Calculated properties

compound	space group	case	functional	remark	result
beta-Ga2O3	C2/m	K on Ga's site, on the Ga site with 6 O neighbours at a mean 2.00 Å, net spin 0 μB at charge 0 and 1 μB at charge -1	HISS	a lower electronic state was found; one charge is never the lowest (negative U); one vibration describes it poorly; from an extrapolated curve; such barriers missed their lab check, and real ones can be far lower	nonradiative electron capture barrier in the Marcus approximation, charge state 0 before capture 0.07 eV
gallium(III) phosphide	-	As_Ga defect, spin state with total moment 0 μB for defect charge 0 and 1 μB for defect charge -1	HSE06	other motions may carry the capture; the carrier changes its orbital on the way; from an extrapolated curve; such barriers missed their lab check, and real ones can be far lower	E_b (Marcus), hole capture, q = -1 1.14 eV
hafnium zirconate	Pc	Rh_Hf defect, spin state with total moment 0 μB for defect charge -3 and 1 μB for defect charge -4, metastable form of the defect at charge -3	r2SCAN	it has rearranged away from the named sites; one charge is never the lowest (negative U); from an extrapolated curve; such barriers missed their lab check, and real ones can be far lower	nonradiative electron capture barrier in the Marcus approximation, charge state -3 before capture 0.09 eV
BN	F-43m	Mn on B's site, net spin 3 μB at charge +1 and 4 μB at charge 0, in a metastable form at charge +1	HSE06	such barriers missed their lab check, and real ones can be far lower	E_b (Marcus), hole capture, q = 0 0.44 eV
gallium(III) nitride	-	Ca_Ga–Si_Ga, spin state with total moment 1 μB for defect charge +1 and 0 μB for defect charge 0	HSE06	from an extrapolated curve; such barriers missed their lab check, and real ones can be far lower	E_b (Marcus), hole capture, q = 0 0.05 eV
A-lanthanum(III) oxide	-	Sn_La defect, spin state with total moment 0 μB for defect charge +1 and 1 μB for defect charge 0, metastable form of the defect at charge 0	HISS	one charge is never the lowest (negative U); one vibration describes it poorly; the host also self-traps holes; from an extrapolated curve; such barriers missed their lab check, and real ones can be far lower	E_b (Marcus), hole capture, q = 0 0.32 eV
c-indium sesquioxide	-	V_In–V_O, at the In site with 6 O neighbors (average distance 2.19 Å), spin moment 2 μB in the +3 charge state and 1 μB in the +2 charge state	HSE06	the same atoms are lower as another defect; such barriers missed their lab check, and real ones can be far lower	nonradiative electron capture barrier in the Marcus approximation, charge state +3 before capture 0.42 eV
elemental silicon	-	Au_Si–Ga_Si, spin state with total moment 2 μB for defect charge 0 and 1 μB for defect charge -1	HSE06	the spin is unsure; such barriers missed their lab check, and real ones can be far lower	nonradiative electron capture barrier in the Marcus approximation, charge state 0 before capture 0.19 eV; E_b (Marcus), hole capture, q = -1 0.45 eV
monoclinic hafnium dioxide	P21/c	Ba_Hf–H_i, spin state with total moment 1 μB for defect charge -2 and 0 μB for defect charge -3	HISS	one charge is never the lowest (negative U); one vibration describes it poorly; the host also self-traps holes; such barriers missed their lab check, and real ones can be far lower	E_b (Marcus), hole capture, q = -3 0.15 eV
alpha-aluminium oxide	R-3c	Mo_i defect, spin state with total moment 2 μB for defect charge +2 and 1 μB for defect charge +1	HSE06	such barriers missed their lab check, and real ones can be far lower	nonradiative electron capture barrier in the Marcus approximation, charge state +2 before capture 0.81 eV
α-quartz SiO2	P3221	C on Si's site next to a vacancy of O, net spin 1 μB at charge +1 and 0 μB at charge 0, in a metastable form at charge +1	HISS	one charge is never the lowest (negative U); one vibration describes it poorly; such barriers missed their lab check, and real ones can be far lower	E_b (Marcus), hole capture, q = 0 0.01 eV
gallium(III) arsenide	-	Os_Ga defect, spin state with total moment 0 μB for defect charge +1 and 1 μB for defect charge 0	DD-r²SCAN	such barriers missed their lab check, and real ones can be far lower	nonradiative electron capture barrier in the Marcus approximation, charge state +1 before capture 0.33 eV; E_b,p (classical, CC diagram, q = 0 before capture) 0.75 eV; E_b (Marcus), hole capture, q = 0 0.62 eV
3C-carborundum	-	Pt_Si defect, spin state with total moment 0 μB for defect charge +2 and 1 μB for defect charge +1	HSE06	the same atoms are lower as another defect; the carrier changes its orbital on the way; such barriers missed their lab check, and real ones can be far lower	nonradiative electron capture barrier in the Marcus approximation, charge state +2 before capture 1.34 eV; E_b,p (classical, CC diagram, q = +1 before capture) 0.17 eV; E_b (Marcus), hole capture, q = +1 0.14 eV
rutile titania	-	Au_Ti defect, net moment 1 μB in the 0 state and 0 μB in the -1 state, metastable atomic configuration in the 0 and -1 states	DD-r²SCAN	one charge is never the lowest (negative U); depends on the cell's size; the host also self-traps holes; a lower state was found; such barriers missed their lab check, and real ones can be far lower	E_b (Marcus), hole capture, q = -1 0.26 eV
cubic Y2O3	Ia-3	Si on Y's site, on the Y site with 6 O neighbours at a mean 2.28 Å, net spin 1 μB at charge 0 and 0 μB at charge -1, in a metastable form at charge 0	r2SCAN	it has rearranged away from the named sites; one charge is never the lowest (negative U); the host also self-traps holes; such barriers missed their lab check, and real ones can be far lower	E_b (Marcus), hole capture, q = -1 0.51 eV
zinc blende ZnS	-	Au_Zn defect, spin state with total moment 1 μB for defect charge 0 and 0 μB for defect charge -1	HSE06	such barriers missed their lab check, and real ones can be far lower	E_b (Marcus), hole capture, q = -1 0.40 eV
zinc blende SiGe	-	Ag_Si defect, ordered alloy, total magnetic moment 1 μB for q = 0 and 2 μB for q = -1	DD-r²SCAN	the spin is unsure; such barriers missed their lab check, and real ones can be far lower	nonradiative electron capture barrier in the Marcus approximation, charge state 0 before capture 0.90 eV
rhombohedral lanthanum aluminum oxide	-	V_Al defect, spin state with total moment 1 μB for defect charge 0 and 0 μB for defect charge -1	DD-r²SCAN	the same atoms are lower as another defect; one charge is never the lowest (negative U); the carrier changes its orbital on the way; such barriers missed their lab check, and real ones can be far lower	nonradiative electron capture barrier in the Marcus approximation, charge state 0 before capture 1.59 eV; E_b (Marcus), hole capture, q = -1 0.00 eV
tetragonal strontium titanium oxide	-	vanadium incorporated on the Ti sublattice, spin state with total moment 0 μB for defect charge +1 and 1 μB for defect charge 0	HISS	the carrier changes its orbital on the way; depends on the cell's size; may include a distortion of the host itself; such barriers missed their lab check, and real ones can be far lower	nonradiative electron capture barrier in the Marcus approximation, charge state +1 before capture 0.14 eV; E_b,p (classical, CC diagram, q = 0 before capture) 0.12 eV; E_b (Marcus), hole capture, q = 0 0.07 eV
hexagonal germanium oxide	-	Mg_Ge defect, spin state with total moment 0 μB for defect charge 0 and 1 μB for defect charge -1, metastable form of the defect at charge -1	HSE06	it has rearranged away from the named sites; one vibration describes it poorly; from an extrapolated curve; such barriers missed their lab check, and real ones can be far lower	nonradiative electron capture barrier in the Marcus approximation, charge state 0 before capture 0.42 eV; E_b (Marcus), hole capture, q = -1 1.11 eV
monoclinic ZrO2	P21/c	Tc on Zr's site, net spin 2 μB at charge -3 and 1 μB at charge -4, in a metastable form at charge -3	r2SCAN	one charge is never the lowest (negative U); the carrier changes its orbital on the way; one vibration describes it poorly; the host also self-traps holes; from an extrapolated curve; such barriers missed their lab check, and real ones can be far lower	E_b (Marcus), hole capture, q = -4 0.99 eV
indium(III) phosphide	-	In_P defect, spin state with total moment 3 μB for defect charge +1 and 2 μB for defect charge 0	HSE06	such barriers missed their lab check, and real ones can be far lower	nonradiative electron capture barrier in the Marcus approximation, charge state +1 before capture 0.15 eV; E_b,p (classical, CC diagram, q = 0 before capture) 0.24 eV; E_b (Marcus), hole capture, q = 0 0.16 eV
cubic diamond (carbon)	-	W_C defect, spin state with total moment 1 μB for defect charge -1 and 0 μB for defect charge -2, metastable form of the defect at charge -1	HISS	such barriers missed their lab check, and real ones can be far lower	nonradiative electron capture barrier in the Marcus approximation, charge state -1 before capture 2.43 eV
β-trisilicon tetranitride	P63/m	C_N–V_N, 3-fold Si-coordinated N site (mean distance 1.73 Å) and 3-fold Si-coordinated N site (mean distance 1.74 Å), total magnetic moment 0 μB for q = +2 and 1 μB for q = +1, metastable configuration for q = +1	HSE06	one charge is never the lowest (negative U); such barriers missed their lab check, and real ones can be far lower	nonradiative electron capture barrier in the Marcus approximation, charge state +2 before capture 0.78 eV; E_b,p (classical, CC diagram, q = +1 before capture) 0.01 eV; E_b (Marcus), hole capture, q = +1 0.02 eV